First-principles data

Formula, Symmetry, Method, Result
TaSr2N3, Cmc21, r2SCAN, absolute value of eQV_zz/h at the tantalum nucleus 1476 MHz; highest-frequency Ta NQR line 310 MHz
ThLiKTe3, P21/m, r2SCAN+rVV10, absolute value of eQV_zz/h at the lithium nucleus 0.034 MHz; highest-frequency Li NQR line 0.019 MHz; Th-site Vzz 6.88 ×10²¹ V/m²; Th quadrupolar asymmetry parameter ηQ 0.68; absolute value of eQV_zz/h at the thorium nucleus 517 MHz; highest-frequency Th NQR line 144 MHz
MnCoAgCl6, P-31c, r2SCAN+U, absolute value of eQV_zz/h at the chlorine nucleus 25.4 MHz; highest-frequency Cl NQR line 13.6 MHz
CaCo2RhSi2, Imma, r2SCAN, absolute value of eQV_zz/h at the cobalt nucleus 22.6 MHz; highest-frequency Co NQR line 4.34 MHz; Rh-site Vzz 4.56 ×10²¹ V/m²; Rh quadrupolar asymmetry parameter ηQ 0.91; Si-site Vzz -3.17 ×10²¹ V/m²; Si quadrupolar asymmetry parameter ηQ 0.74
MgPt6Ge, P4/mmm, r2SCAN, absolute value of eQV_zz/h at the germanium nucleus 1.60 MHz; highest-frequency Ge NQR line 0.266 MHz
orthorhombic La-123, -, r2SCAN, absolute value of eQV_zz/h at the lanthanum nucleus 64.1 MHz; highest-frequency La NQR line 13.7 MHz
LiGaC2O6, R-3, r2SCAN, absolute value of eQV_zz/h at the gallium nucleus 1.67 MHz; highest-frequency Ga NQR line 0.837 MHz; C-site Vzz 3.01 ×10²¹ V/m²; C quadrupolar asymmetry parameter ηQ 0.00; O-site Vzz 12.7 ×10²¹ V/m²; O quadrupolar asymmetry parameter ηQ 0.92
YSrNaCl6, P-31c, r2SCAN+rVV10, absolute value of eQV_zz/h at the strontium nucleus 21.9 MHz; highest-frequency Sr NQR line 3.65 MHz; Y-site Vzz 1.40 ×10²¹ V/m²; Y quadrupolar asymmetry parameter ηQ 0.00; Cl-site Vzz -4.32 ×10²¹ V/m²; Cl quadrupolar asymmetry parameter ηQ 0.69
C10H9BrN4S, P-1, r2SCAN+rVV10, absolute value of eQV_zz/h at the bromine nucleus 557 MHz; highest-frequency Br NQR line 279 MHz
TiNaRb3O4, P21/c, r2SCAN, absolute value of eQV_zz/h at the titanium nucleus 6.84 MHz; highest-frequency Ti NQR line 1.39 MHz
AcScMoO6, P312, r2SCAN, absolute value of eQV_zz/h at the oxygen nucleus 0.982 MHz; highest-frequency O NQR line 0.263 MHz
C8H16N2NiS2, C2/c, r2SCAN+rVV10, absolute value of eQV_zz/h at the nickel nucleus 58.4 MHz; highest-frequency Ni NQR line 29.3 MHz; S-site Vzz 20.3 ×10²¹ V/m²; S quadrupolar asymmetry parameter ηQ 0.72; absolute value of eQV_zz/h at the sulfur nucleus 34.1 MHz; highest-frequency S NQR line 18.5 MHz
SrCaAgZn, Amm2, r2SCAN, absolute value of eQV_zz/h at the calcium nucleus 0.970 MHz; highest-frequency Ca NQR line 0.195 MHz; Ag-site Vzz 8.28 ×10²¹ V/m²; Ag quadrupolar asymmetry parameter ηQ 0.24; Zn-site Vzz -2.89 ×10²¹ V/m²; Zn quadrupolar asymmetry parameter ηQ 0.67
MgSrCl4, I41/a, r2SCAN+rVV10, absolute value of eQV_zz/h at the magnesium nucleus 4.17 MHz; highest-frequency Mg NQR line 1.25 MHz; Cl-site Vzz 5.72 ×10²¹ V/m²; Cl quadrupolar asymmetry parameter ηQ 0.74; absolute value of eQV_zz/h at the chlorine nucleus 11.3 MHz; highest-frequency Cl NQR line 6.14 MHz
ZrTl2Br4Cl2, C2/m, r2SCAN+rVV10, absolute value of eQV_zz/h at the chlorine nucleus 6.35 MHz; highest-frequency Cl NQR line 3.18 MHz
MgCuSn2P4, I-4, r2SCAN, absolute value of eQV_zz/h at the copper nucleus 3.73 MHz; highest-frequency Cu NQR line 1.86 MHz; P-site Vzz -7.71 ×10²¹ V/m²; P quadrupolar asymmetry parameter ηQ 0.60